Formula, System, Theory, Remark, Binding energy relative to the free atom (positive = bound) [eV]
individual titanium atom adsorbed on Si(111) whose outermost atoms are each terminated by one hydrogen atom, incl. any reaction with the surface, HSE06+D3(BJ)//r2SCAN+rVV10, "the same calculation in r2SCAN+rVV10 missed its lab check; it reacts with the surface, and a lower structure may well be missing", 2.83
a single Nb adatom on bare monoclinic HfO2(-111), unreacted with the surface, r2SCAN+rVV10, this method missed its lab check; rests on an intact structure that is metastable against reacting with the surface, 2.75